Relaxed structures from a DFT study of the reaction N-H* + Si2Cl6 → N-Si(SiCl3)Cl2* + HCl (first ligand exchange; SiCl3 = trichlorosilyl) on AlN(10-10), with one NH2 on each top Al and one H on each top N

They can include metastable forms, forms that only their symmetry keeps from distorting, and reference structures, such as a clean host or a free molecule. Many lattices were held, and may come from another functional. Learned potentials proposed many of the starting structures, and made any amorphous part.

A slab (48 Al, 6 Cl, 36 H, 60 N and 2 Si atoms), relaxed in r2SCAN+rVV10 with the first 72 atoms held:
152
Lattice="10.556 0 0 -4.6852 8.7729 0 0 0 32.5" pbc="T T F"
H 1.182 0.505 6
H 3.919 1.971 6
H 6.657 3.428 6
H -1.161 4.895 6
H 1.577 6.352 6
H 4.315 7.818 6
H 2.739 0.37 6.476
H 5.476 1.83 6.475
H 8.215 3.294 6.476
H 0.396 4.754 6.476
H 3.135 6.218 6.476
H 5.872 7.679 6.476
N 1.778 0.233 6.77
N 4.515 1.695 6.77
N 7.253 3.156 6.771
N -0.566 4.62 6.77
N 2.173 6.081 6.771
N 4.91 7.544 6.77
H 8.093 1.277 7.665
H 0.274 2.738 7.665
H 3.012 4.201 7.665
H 5.75 5.662 7.665
H -2.068 7.125 7.665
H 0.67 8.586 7.665
Al 1.391 0.721 8.49
Al 4.128 2.183 8.49
Al 6.866 3.645 8.49
Al -0.952 5.107 8.49
Al 1.786 6.569 8.49
Al 4.524 8.031 8.49
N 8.298 0.921 8.607
N 0.48 2.384 8.607
N 3.218 3.846 8.607
N 5.956 5.308 8.607
N -1.863 6.77 8.607
N 0.875 8.232 8.607
N 3.023 0.95 9.423
N 5.761 2.412 9.423
N -2.057 3.875 9.423
N 0.681 5.337 9.423
N 3.418 6.799 9.423
N -4.4 8.261 9.423
Al 6.633 0.752 9.457
Al 9.371 2.214 9.457
Al 1.553 3.676 9.457
Al 4.29 5.138 9.457
Al 7.028 6.6 9.457
Al -0.79 8.062 9.457
Al 0.003 0.001 11.213
N 6.924 0.212 11.232
Al 2.741 1.463 11.213
N -0.894 1.674 11.232
Al 5.479 2.925 11.213
N 1.843 3.136 11.232
Al -2.339 4.387 11.213
N 4.581 4.598 11.232
Al 0.398 5.849 11.213
N -3.237 6.06 11.232
Al 3.136 7.311 11.213
N -0.499 7.522 11.232
Al 5.278 0.001 12.131
N 1.648 0.213 12.116
Al 8.016 1.463 12.131
N 4.386 1.676 12.116
Al 0.198 2.925 12.131
N 7.124 3.138 12.116
Al 2.936 4.387 12.131
N -0.694 4.6 12.116
Al 5.673 5.849 12.131
N 2.043 6.062 12.116
Al -2.145 7.311 12.131
N 4.781 7.524 12.116
Al 1.366 0.732 13.904
N 8.292 0.943 13.921
Al 4.11 2.197 13.904
N 0.472 2.404 13.918
Al 6.848 3.656 13.908
N 3.214 3.869 13.918
Al -0.974 5.115 13.905
N 5.952 5.33 13.917
Al 1.769 6.581 13.905
N -1.868 6.789 13.916
Al 4.503 8.043 13.908
N 0.873 8.254 13.918
Al 6.649 0.732 14.824
N 3.017 0.939 14.797
Al 9.383 2.192 14.829
N 5.756 2.404 14.803
Al 1.565 3.654 14.815
N -2.063 3.871 14.81
Al 4.306 5.122 14.82
N 0.673 5.329 14.796
Al 7.04 6.578 14.817
N 3.409 6.797 14.808
Al -0.775 8.04 14.799
N -4.404 8.254 14.807
Al 10.533 0.021 16.586
N 6.907 0.208 16.623
Al 2.724 1.5 16.563
N 9.651 1.668 16.612
Al 5.468 2.953 16.58
N 1.836 3.137 16.6
Al 8.199 4.4 16.594
N 4.589 4.605 16.597
Al 0.396 5.852 16.571
N -3.229 6.068 16.609
Al 3.133 7.335 16.593
N -0.495 7.511 16.593
N 1.66 0.202 17.417
N 4.385 1.662 17.41
N 7.132 3.106 17.426
N -0.684 4.58 17.426
N 2.054 6.047 17.411
N 4.802 7.496 17.433
Al 2.954 4.365 17.528
Al -2.13 7.311 17.469
Al 0.565 8.771 17.48
Al 8.02 1.436 17.576
Al 0.205 2.893 17.552
Al 5.681 5.824 17.556
H 1.576 0.508 18.392
H 4.17 2.044 18.35
H 6.976 3.501 18.368
H -0.733 4.856 18.414
H 1.866 6.211 18.408
H 4.566 7.891 18.365
N 3.247 3.839 19.231
N 6.019 5.223 19.231
N 8.324 0.804 19.252
N 0.305 2.508 19.31
N -1.912 7.008 19.338
N 0.655 8.421 19.356
H 5.452 4.453 19.573
H -2.024 6.013 19.553
H 1.528 7.95 19.602
H 9.134 1.268 19.665
H 2.478 3.328 19.653
H -2.761 7.418 19.744
H 5.459 0.576 19.774
H 0.829 1.791 19.796
H 3.552 4.507 19.928
H 7.653 0.686 20
H 0.092 3.226 19.995
H 6.197 5.812 20.037
Cl 0.528 5.719 20.369
Cl 3.025 0.846 20.59
Si -0.575 7.666 20.67
Cl 6.543 7.484 21.934
Cl -2.304 4.715 22.085
Cl 0.849 8.36 22.178
Si -2.075 6.763 22.32
Cl -1.714 7.126 24.281

A slab (48 Al, 6 Cl, 36 H, 60 N and 2 Si atoms), relaxed in r2SCAN+rVV10 with the first 72 atoms held:
152
Lattice="10.556 0 0 -4.6852 8.7729 0 0 0 32.5" pbc="T T F"
H 1.182 0.505 6
H 3.919 1.971 6
H 6.657 3.428 6
H -1.161 4.895 6
H 1.577 6.352 6
H 4.315 7.818 6
H 2.739 0.37 6.476
H 5.476 1.83 6.475
H 8.215 3.294 6.476
H 0.396 4.754 6.476
H 3.135 6.218 6.476
H 5.872 7.679 6.476
N 1.778 0.233 6.77
N 4.515 1.695 6.77
N 7.253 3.156 6.771
N -0.566 4.62 6.77
N 2.173 6.081 6.771
N 4.91 7.544 6.77
H 8.093 1.277 7.665
H 0.274 2.738 7.665
H 3.012 4.201 7.665
H 5.75 5.662 7.665
H -2.068 7.125 7.665
H 0.67 8.586 7.665
Al 1.391 0.721 8.49
Al 4.128 2.183 8.49
Al 6.866 3.645 8.49
Al -0.952 5.107 8.49
Al 1.786 6.569 8.49
Al 4.524 8.031 8.49
N 8.298 0.921 8.607
N 0.48 2.384 8.607
N 3.218 3.846 8.607
N 5.956 5.308 8.607
N -1.863 6.77 8.607
N 0.875 8.232 8.607
N 3.023 0.95 9.423
N 5.761 2.412 9.423
N -2.057 3.875 9.423
N 0.681 5.337 9.423
N 3.418 6.799 9.423
N -4.4 8.261 9.423
Al 6.633 0.752 9.457
Al 9.371 2.214 9.457
Al 1.553 3.676 9.457
Al 4.29 5.138 9.457
Al 7.028 6.6 9.457
Al -0.79 8.062 9.457
Al 0.003 0.001 11.213
N 6.924 0.212 11.232
Al 2.741 1.463 11.213
N -0.894 1.674 11.232
Al 5.479 2.925 11.213
N 1.843 3.136 11.232
Al -2.339 4.387 11.213
N 4.581 4.598 11.232
Al 0.398 5.849 11.213
N -3.237 6.06 11.232
Al 3.136 7.311 11.213
N -0.499 7.522 11.232
Al 5.278 0.001 12.131
N 1.648 0.213 12.116
Al 8.016 1.463 12.131
N 4.386 1.676 12.116
Al 0.198 2.925 12.131
N 7.124 3.138 12.116
Al 2.936 4.387 12.131
N -0.694 4.6 12.116
Al 5.673 5.849 12.131
N 2.043 6.062 12.116
Al -2.145 7.311 12.131
N 4.781 7.524 12.116
Al 1.37 0.73 13.907
N 8.297 0.943 13.916
Al 4.105 2.193 13.904
N 0.475 2.405 13.917
Al 6.848 3.659 13.904
N 3.213 3.868 13.917
Al -0.974 5.118 13.908
N 5.955 5.332 13.918
Al 1.763 6.578 13.905
N -1.866 6.793 13.922
Al 4.508 8.042 13.905
N 0.87 8.252 13.918
Al 6.65 0.729 14.799
N 3.017 0.94 14.802
Al -1.167 2.195 14.817
N 5.758 2.402 14.797
Al 1.564 3.657 14.819
N 8.49 3.865 14.809
Al 4.308 5.118 14.815
N 0.671 5.334 14.808
Al -3.509 6.58 14.829
N 3.413 6.792 14.796
Al -0.776 8.04 14.825
N -4.409 8.254 14.81
Al -0.001 0.02 16.593
N 6.934 0.202 16.594
Al 2.721 1.485 16.579
N 9.655 1.673 16.61
Al 5.455 2.956 16.564
N 1.837 3.134 16.596
Al -2.345 4.416 16.589
N 4.589 4.605 16.598
Al 0.378 5.862 16.593
N -3.223 6.065 16.613
Al 3.131 7.311 16.571
N -0.483 7.535 16.624
N 1.667 0.187 17.426
N 4.396 1.665 17.409
N 7.125 3.115 17.421
N -0.686 4.566 17.434
N 2.049 6.039 17.411
N 4.79 7.502 17.425
Al 5.298 0.022 17.481
Al 8.012 1.446 17.472
Al 2.949 4.358 17.528
Al 5.699 5.825 17.55
Al 0.217 2.907 17.556
Al -2.123 7.293 17.576
H 4.192 2.06 18.346
H 1.427 0.536 18.368
H 6.915 3.352 18.398
H -0.881 4.98 18.366
H 2.013 6.29 18.407
H 4.591 7.693 18.413
N 0.532 2.296 19.231
N 3.239 3.802 19.224
N 8.155 1.076 19.337
N 5.952 5.53 19.309
N -1.77 6.698 19.256
N 0.851 8.538 19.36
H 9.044 0.609 19.542
H 1.487 2.334 19.572
H 4.1 4.148 19.637
H 0.738 7.554 19.61
H -2.612 6.299 19.675
H 4.71 0.203 19.778
H 8.295 2.004 19.754
H 6.319 4.723 19.796
H 2.525 3.923 19.933
H -0.056 2.464 20.04
H 5.444 6.08 19.994
H -1.297 7.197 19.999
Cl 3.132 7.083 20.353
Cl 5.897 2.347 20.623
Si 6.865 0.334 20.674
Cl 10.329 0.025 21.92
Cl -1.565 2.992 22.051
Cl 0.801 8.333 22.183
Si 8.515 0.966 22.309
Cl 8.107 0.708 24.277

A slab (48 Al, 6 Cl, 36 H, 60 N and 2 Si atoms), relaxed in r2SCAN+rVV10 with the first 72 atoms held:
152
Lattice="10.556 0 0 -4.6852 8.7729 0 0 0 32.5" pbc="T T F"
H 1.182 0.505 6
H 3.92 1.971 6
H 6.657 3.428 6
H -1.161 4.895 6
H 1.577 6.352 6
H 4.315 7.818 6
H 2.739 0.37 6.476
H 5.476 1.83 6.475
H 8.215 3.294 6.476
H 0.396 4.754 6.476
H 3.135 6.218 6.476
H 5.872 7.679 6.476
N 1.778 0.233 6.77
N 4.515 1.695 6.77
N 7.253 3.156 6.77
N -0.566 4.62 6.77
N 2.173 6.081 6.771
N 4.91 7.544 6.77
H 8.093 1.277 7.665
H 0.274 2.738 7.665
H 3.012 4.201 7.665
H 5.75 5.662 7.665
H -2.068 7.125 7.665
H 0.67 8.586 7.665
Al 1.391 0.721 8.49
Al 4.128 2.183 8.49
Al 6.866 3.645 8.49
Al -0.952 5.107 8.49
Al 1.786 6.569 8.49
Al 4.524 8.031 8.49
N 8.298 0.921 8.608
N 0.48 2.384 8.607
N 3.218 3.846 8.607
N 5.956 5.308 8.607
N -1.863 6.77 8.607
N 0.875 8.232 8.607
N 3.023 0.95 9.423
N 5.761 2.412 9.423
N -2.057 3.875 9.423
N 0.681 5.337 9.423
N 3.418 6.799 9.423
N -4.4 8.261 9.423
Al 6.633 0.752 9.457
Al 9.371 2.214 9.457
Al 1.553 3.676 9.457
Al 4.29 5.138 9.457
Al 7.028 6.6 9.457
Al -0.79 8.062 9.457
Al 0.003 0.001 11.213
N 6.924 0.212 11.232
Al 2.741 1.463 11.213
N -0.894 1.674 11.232
Al 5.479 2.925 11.213
N 1.844 3.136 11.232
Al -2.339 4.387 11.213
N 4.581 4.598 11.232
Al 0.398 5.849 11.213
N -3.237 6.06 11.232
Al 3.136 7.311 11.213
N -0.499 7.522 11.232
Al 5.278 0.001 12.131
N 1.648 0.214 12.116
Al 8.016 1.463 12.131
N 4.386 1.676 12.116
Al 0.198 2.925 12.131
N 7.124 3.138 12.116
Al 2.936 4.387 12.131
N -0.694 4.6 12.116
Al 5.673 5.849 12.131
N 2.043 6.062 12.116
Al -2.145 7.311 12.131
N 4.781 7.524 12.116
Al 1.368 0.731 13.904
N 8.295 0.944 13.919
Al 4.107 2.194 13.904
N 0.477 2.407 13.919
Al 6.845 3.656 13.904
N 3.214 3.868 13.92
Al -0.973 5.119 13.906
N 5.952 5.33 13.919
Al 1.764 6.58 13.906
N -1.866 6.793 13.919
Al 4.501 8.042 13.905
N 0.872 8.255 13.919
Al 6.65 0.732 14.819
N 3.015 0.942 14.799
Al -1.168 2.194 14.819
N 5.754 2.405 14.8
Al 1.569 3.656 14.821
N -2.064 3.867 14.802
Al 4.307 5.119 14.821
N 0.673 5.33 14.807
Al -3.512 6.58 14.82
N 3.409 6.791 14.807
Al -0.773 8.042 14.82
N 6.147 8.252 14.802
Al 10.541 0.02 16.576
N 6.932 0.217 16.609
Al 2.721 1.485 16.572
N -0.887 1.68 16.607
Al 5.461 2.947 16.572
N 1.848 3.146 16.61
Al 8.2 4.407 16.576
N 4.588 4.608 16.609
Al 0.381 5.867 16.583
N -3.23 6.067 16.608
Al 3.12 7.33 16.583
N -0.489 7.528 16.609
N 1.652 0.191 17.416
N 4.387 1.654 17.412
N 7.125 3.113 17.418
N -0.692 4.574 17.43
N 2.046 6.04 17.442
N 4.786 7.499 17.43
Al 8.035 1.455 17.536
Al 0.216 2.911 17.544
Al 2.958 4.371 17.543
Al 5.695 5.836 17.543
Al -2.127 7.302 17.536
Al 0.61 8.768 17.532
H 1.445 0.55 18.359
H 4.177 2.013 18.355
H 6.918 3.474 18.36
H -0.904 4.942 18.37
H 1.848 6.382 18.392
H 4.576 7.859 18.371
N 8.429 0.972 19.252
N 0.612 2.398 19.255
N 3.359 3.847 19.25
N 6.098 5.328 19.254
N -1.745 6.81 19.253
N 0.951 8.33 19.283
H 9.399 1.073 19.538
H 4.323 3.992 19.539
H 7.061 5.465 19.547
H 1.57 2.552 19.559
H -0.799 7.014 19.566
H 1.91 8.507 19.573
H 7.851 1.23 20.042
H 0.006 2.627 20.032
H 2.77 4.113 20.029
H 5.503 5.549 20.042
H -2.368 7.05 20.014
H 0.344 8.759 19.974
Cl 0.645 5.27 21.344
Cl 3.528 6.947 21.387
Cl 6.409 1.317 22.423
Si 1.857 6.475 22.444
Cl -1.168 8.476 22.373
Si 0.733 8.442 23.099
Cl 2.418 5.455 24.115
Cl 0.655 8.524 25.128

A slab (48 Al, 5 Cl, 35 H, 60 N and 2 Si atoms), relaxed in r2SCAN+rVV10 with the first 72 atoms held:
150
Lattice="10.556 0 0 -4.6852 8.7729 0 0 0 32.5" pbc="T T F"
H 1.182 0.505 6
H 3.919 1.971 6
H 6.657 3.428 6
H -1.161 4.895 6
H 1.577 6.352 6
H 4.315 7.818 6
H 2.739 0.37 6.476
H 5.476 1.83 6.475
H 8.215 3.294 6.476
H 0.396 4.754 6.476
H 3.135 6.218 6.476
H 5.872 7.679 6.476
N 1.778 0.233 6.77
N 4.515 1.695 6.77
N 7.253 3.156 6.771
N -0.566 4.62 6.77
N 2.173 6.081 6.771
N 4.91 7.544 6.77
H 8.093 1.277 7.665
H 0.274 2.738 7.665
H 3.012 4.201 7.665
H 5.75 5.662 7.665
H -2.068 7.125 7.665
H 0.67 8.586 7.665
Al 1.391 0.721 8.49
Al 4.128 2.183 8.49
Al 6.866 3.645 8.49
Al -0.952 5.107 8.49
Al 1.786 6.569 8.49
Al 4.524 8.031 8.49
N 8.298 0.921 8.607
N 0.48 2.384 8.607
N 3.218 3.846 8.607
N 5.956 5.308 8.607
N -1.863 6.77 8.607
N 0.875 8.232 8.607
N 3.023 0.95 9.423
N 5.761 2.412 9.423
N -2.057 3.875 9.423
N 0.681 5.337 9.423
N 3.418 6.799 9.423
N -4.4 8.261 9.423
Al 6.633 0.752 9.457
Al 9.371 2.214 9.457
Al 1.553 3.676 9.457
Al 4.29 5.138 9.457
Al 7.028 6.6 9.457
Al -0.79 8.062 9.457
Al 0.003 0.001 11.213
N 6.924 0.212 11.232
Al 2.741 1.463 11.213
N -0.894 1.674 11.232
Al 5.479 2.925 11.213
N 1.843 3.136 11.232
Al -2.339 4.387 11.213
N 4.581 4.598 11.232
Al 0.398 5.849 11.213
N -3.237 6.06 11.232
Al 3.136 7.311 11.213
N -0.499 7.522 11.232
Al 5.278 0.001 12.131
N 1.648 0.213 12.116
Al 8.016 1.463 12.131
N 4.386 1.676 12.116
Al 0.198 2.925 12.131
N 7.124 3.138 12.116
Al 2.936 4.387 12.131
N -0.694 4.6 12.116
Al 5.673 5.849 12.131
N 2.043 6.062 12.116
Al -2.145 7.311 12.131
N 4.781 7.524 12.116
Al 1.368 0.732 13.906
N 8.297 0.942 13.915
Al 4.105 2.194 13.903
N 0.473 2.405 13.919
Al 6.849 3.659 13.902
N 3.209 3.867 13.919
Al -0.97 5.12 13.906
N 5.953 5.331 13.919
Al 1.767 6.58 13.906
N -1.866 6.793 13.922
Al 4.506 8.042 13.907
N 0.869 8.251 13.915
Al 6.649 0.729 14.801
N 3.014 0.94 14.804
Al -1.17 2.189 14.824
N 5.757 2.402 14.789
Al 1.562 3.655 14.823
N -2.06 3.867 14.8
Al 4.305 5.117 14.817
N 0.675 5.335 14.809
Al -3.513 6.581 14.824
N 3.415 6.791 14.805
Al -0.773 8.042 14.821
N -4.406 8.256 14.813
Al 10.543 0.014 16.594
N 6.926 0.198 16.583
Al 2.723 1.491 16.576
N 9.648 1.66 16.617
Al 5.464 2.952 16.557
N 1.821 3.129 16.608
Al -2.352 4.416 16.573
N 4.578 4.597 16.599
Al 0.391 5.869 16.589
N -3.233 6.07 16.611
Al 3.138 7.32 16.585
N -0.485 7.536 16.623
N 1.663 0.198 17.441
N 4.4 1.659 17.403
N 7.131 3.121 17.392
N -0.687 4.588 17.422
N 2.059 6.036 17.432
N 4.803 7.49 17.444
Al 5.305 0.016 17.487
Al 7.992 1.441 17.518
Al 2.947 4.344 17.537
Al -2.128 7.286 17.547
Al 0.178 2.905 17.552
Al 5.687 5.806 17.556
H 4.181 2.106 18.318
H 1.511 0.483 18.413
H 6.986 3.462 18.352
H -0.864 4.96 18.367
H 1.969 6.281 18.427
H 4.608 7.815 18.4
N 3.196 3.643 19.203
N 8.041 0.937 19.269
N 0.242 2.529 19.32
N 5.967 5.22 19.254
N -1.816 6.75 19.262
N 0.879 8.546 19.375
H 2.363 3.177 19.561
H 5.476 4.397 19.584
H -2.472 6.053 19.612
H 8.848 1.422 19.671
H 0.512 7.638 19.67
H 4.905 0.435 19.794
H 0.425 1.666 19.815
H 0.095 3.243 20.023
H 3.554 4.215 19.958
H 5.976 5.877 20.027
H -1.68 7.403 20.025
Si 7.185 0.105 20.482
Cl 2.636 6.699 20.63
Cl 6.063 8.25 21.111
Cl 5.909 1.131 21.858
Si 8.983 0.191 22.064
Cl -1.056 2.119 22.609
Cl 4.135 7.874 23.784

A slab (48 Al, 5 Cl, 35 H, 60 N and 2 Si atoms), relaxed in r2SCAN+rVV10 with the first 72 atoms held:
150
Lattice="10.556 0 0 -4.6852 8.7729 0 0 0 32.5" pbc="T T F"
H 1.182 0.505 6
H 3.919 1.971 6
H 6.657 3.428 6
H -1.161 4.895 6
H 1.577 6.352 6
H 4.315 7.818 6
H 2.739 0.37 6.476
H 5.476 1.83 6.475
H 8.215 3.294 6.476
H 0.396 4.754 6.476
H 3.135 6.218 6.476
H 5.872 7.679 6.476
N 1.778 0.233 6.77
N 4.515 1.695 6.77
N 7.253 3.156 6.771
N -0.566 4.62 6.77
N 2.173 6.081 6.771
N 4.91 7.544 6.77
H 8.093 1.277 7.665
H 0.274 2.738 7.665
H 3.012 4.201 7.665
H 5.75 5.662 7.665
H -2.068 7.125 7.665
H 0.67 8.586 7.665
Al 1.391 0.721 8.49
Al 4.128 2.183 8.49
Al 6.866 3.645 8.49
Al -0.952 5.107 8.49
Al 1.786 6.569 8.49
Al 4.524 8.031 8.49
N 8.298 0.921 8.607
N 0.48 2.384 8.607
N 3.218 3.846 8.607
N 5.956 5.308 8.607
N -1.863 6.77 8.607
N 0.875 8.232 8.607
N 3.023 0.95 9.423
N 5.761 2.412 9.423
N -2.057 3.875 9.423
N 0.681 5.337 9.423
N 3.418 6.799 9.423
N -4.4 8.261 9.423
Al 6.633 0.752 9.457
Al 9.371 2.214 9.457
Al 1.553 3.676 9.457
Al 4.29 5.138 9.457
Al 7.028 6.6 9.457
Al -0.79 8.062 9.457
Al 0.003 0.001 11.213
N 6.924 0.212 11.232
Al 2.741 1.463 11.213
N -0.894 1.674 11.232
Al 5.479 2.925 11.213
N 1.843 3.136 11.232
Al -2.339 4.387 11.213
N 4.581 4.598 11.232
Al 0.398 5.849 11.213
N -3.237 6.06 11.232
Al 3.136 7.311 11.213
N -0.499 7.522 11.232
Al 5.278 0.001 12.131
N 1.648 0.213 12.116
Al 8.016 1.463 12.131
N 4.386 1.676 12.116
Al 0.198 2.925 12.131
N 7.124 3.138 12.116
Al 2.936 4.387 12.131
N -0.694 4.6 12.116
Al 5.673 5.849 12.131
N 2.043 6.062 12.116
Al -2.145 7.311 12.131
N 4.781 7.524 12.116
Al 1.367 0.729 13.904
N 8.297 0.942 13.916
Al 4.105 2.193 13.903
N 0.475 2.406 13.918
Al 6.848 3.66 13.901
N 3.212 3.868 13.918
Al -0.972 5.119 13.908
N 5.956 5.334 13.92
Al 1.765 6.579 13.906
N -1.864 6.792 13.923
Al 4.504 8.041 13.907
N 0.869 8.25 13.915
Al 6.647 0.73 14.802
N 3.014 0.935 14.798
Al -1.17 2.192 14.821
N 5.757 2.404 14.787
Al 1.566 3.656 14.819
N -2.062 3.868 14.804
Al 4.307 5.121 14.817
N 0.673 5.332 14.815
Al -3.508 6.582 14.829
N 3.408 6.79 14.804
Al -0.77 8.038 14.824
N -4.408 8.254 14.809
Al 10.542 0.016 16.589
N 6.919 0.201 16.584
Al 2.716 1.481 16.567
N 9.655 1.674 16.612
Al 5.467 2.958 16.555
N 1.839 3.136 16.602
Al 8.195 4.407 16.579
N 4.59 4.608 16.598
Al 0.395 5.867 16.595
N -3.214 6.072 16.621
Al 3.127 7.319 16.584
N -0.472 7.53 16.629
N 1.657 0.19 17.434
N 4.389 1.667 17.383
N 7.129 3.109 17.41
N -0.694 4.578 17.428
N 2.057 6.029 17.449
N 4.791 7.49 17.422
Al 5.299 0.03 17.499
Al 8.006 1.436 17.512
Al 0.213 2.9 17.539
Al 2.966 4.347 17.539
Al 5.699 5.828 17.552
Al -2.114 7.305 17.566
H 4.136 2.077 18.302
H 1.434 0.547 18.375
H 6.904 3.459 18.357
H -0.849 4.837 18.405
H 1.976 6.296 18.441
H 4.598 7.822 18.377
N 8.196 0.862 19.23
N 3.363 3.723 19.208
N 6.054 5.278 19.25
N 0.505 2.427 19.259
N -1.734 7.063 19.33
N 0.925 8.74 19.403
H 4.305 3.904 19.548
H 9.133 1.072 19.575
H 1.449 2.412 19.628
H 6.955 5.577 19.612
H 5.012 0.727 19.735
H -1.236 6.314 19.794
H 0.431 7.923 19.771
H -0.116 2.577 20.045
H 2.741 3.901 19.988
H 5.39 5.487 19.989
H -2.321 7.497 20.035
Si 7.215 0.222 20.472
Cl 2.508 6.776 20.682
Cl 5.92 8.03 21.427
Cl 6.053 1.588 21.681
Si 8.904 0.249 22.149
Cl -0.981 2.182 22.503
Cl 3.775 8.195 23.96

A slab (48 Al, 5 Cl, 35 H, 60 N and 2 Si atoms), relaxed in r2SCAN+rVV10 with the first 72 atoms held:
150
Lattice="10.556 0 0 -4.6852 8.7729 0 0 0 32.5" pbc="T T F"
H 1.182 0.505 6
H 3.919 1.971 6
H 6.657 3.428 6
H -1.161 4.895 6
H 1.577 6.352 6
H 4.315 7.818 6
H 2.739 0.37 6.476
H 5.476 1.83 6.475
H 8.215 3.294 6.476
H 0.396 4.754 6.476
H 3.135 6.218 6.476
H 5.872 7.679 6.476
N 1.778 0.233 6.77
N 4.515 1.695 6.77
N 7.253 3.156 6.771
N -0.566 4.62 6.77
N 2.173 6.081 6.771
N 4.91 7.544 6.77
H 8.093 1.277 7.665
H 0.274 2.738 7.665
H 3.012 4.201 7.665
H 5.75 5.662 7.665
H -2.068 7.125 7.665
H 0.67 8.586 7.665
Al 1.391 0.721 8.49
Al 4.128 2.183 8.49
Al 6.866 3.645 8.49
Al -0.952 5.107 8.49
Al 1.786 6.569 8.49
Al 4.524 8.031 8.49
N 8.298 0.921 8.607
N 0.48 2.384 8.607
N 3.218 3.846 8.607
N 5.956 5.308 8.607
N -1.863 6.77 8.607
N 0.875 8.232 8.607
N 3.023 0.95 9.423
N 5.761 2.412 9.423
N -2.057 3.875 9.423
N 0.681 5.337 9.423
N 3.418 6.799 9.423
N -4.4 8.261 9.423
Al 6.633 0.752 9.457
Al 9.371 2.214 9.457
Al 1.553 3.676 9.457
Al 4.29 5.138 9.457
Al 7.028 6.6 9.457
Al -0.79 8.062 9.457
Al 0.003 0.001 11.213
N 6.924 0.212 11.232
Al 2.741 1.463 11.213
N -0.894 1.674 11.232
Al 5.479 2.925 11.213
N 1.843 3.136 11.232
Al -2.339 4.387 11.213
N 4.581 4.598 11.232
Al 0.398 5.849 11.213
N -3.237 6.06 11.232
Al 3.136 7.311 11.213
N -0.499 7.522 11.232
Al 5.278 0.001 12.131
N 1.648 0.213 12.116
Al 8.016 1.463 12.131
N 4.386 1.676 12.116
Al 0.198 2.925 12.131
N 7.124 3.138 12.116
Al 2.936 4.387 12.131
N -0.694 4.6 12.116
Al 5.673 5.849 12.131
N 2.043 6.062 12.116
Al -2.145 7.311 12.131
N 4.781 7.524 12.116
Al 1.367 0.732 13.903
N 8.292 0.943 13.92
Al 4.11 2.198 13.903
N 0.474 2.406 13.919
Al 6.845 3.657 13.908
N 3.218 3.873 13.92
Al -0.975 5.117 13.905
N 5.954 5.33 13.924
Al 1.766 6.579 13.906
N -1.87 6.789 13.914
Al 4.501 8.041 13.904
N 0.873 8.254 13.917
Al 6.646 0.731 14.823
N 3.018 0.944 14.791
Al 9.383 2.195 14.82
N 5.755 2.407 14.808
Al 1.57 3.659 14.816
N -2.067 3.871 14.814
Al 4.31 5.121 14.831
N 0.67 5.328 14.799
Al -3.509 6.578 14.825
N 3.411 6.792 14.805
Al -0.778 8.041 14.801
N 6.148 8.248 14.798
Al 10.535 0.021 16.568
N 6.914 0.214 16.616
Al 2.728 1.495 16.561
N 9.655 1.676 16.604
Al 5.457 2.945 16.584
N 1.854 3.147 16.598
Al -2.349 4.407 16.593
N 4.603 4.61 16.624
Al 0.385 5.862 16.575
N -3.215 6.07 16.63
Al 3.118 7.33 16.583
N -0.509 7.515 16.58
N 1.65 0.204 17.392
N 4.39 1.647 17.421
N 7.125 3.116 17.434
N -0.685 4.572 17.437
N 2.05 6.031 17.406
N 4.788 7.503 17.429
Al 8.031 1.436 17.545
Al 0.225 2.893 17.53
Al -2.124 7.337 17.509
Al 0.579 8.741 17.515
Al 2.957 4.374 17.551
Al 5.701 5.848 17.569
H 1.392 0.611 18.311
H 4.172 2.001 18.367
H 6.976 3.376 18.411
H -0.767 4.837 18.429
H 1.857 6.369 18.358
H 4.563 7.878 18.363
N 0.616 2.285 19.2
N 0.791 8.143 19.219
N 8.345 0.946 19.26
N 3.301 3.867 19.263
N 6.075 5.614 19.337
N -1.766 7.259 19.398
H 1.556 2.462 19.546
H 9.286 0.987 19.631
H 4.2 4.169 19.629
H 1.721 8.343 19.581
H -2.306 8.063 19.736
H 6.53 4.846 19.813
H -2.324 6.49 19.78
H 7.705 0.976 20.044
H -0.005 2.445 19.983
H 2.628 4.055 19.999
H 5.516 6.093 20.034
Si -0.082 7.375 20.464
Cl -0.183 5.247 20.654
Cl 1.587 0.205 21.838
Cl 1.754 7.386 21.809
Si -1.074 8.605 22.204
Cl 4.485 1.687 22.264
Cl -1.003 7.743 24.04
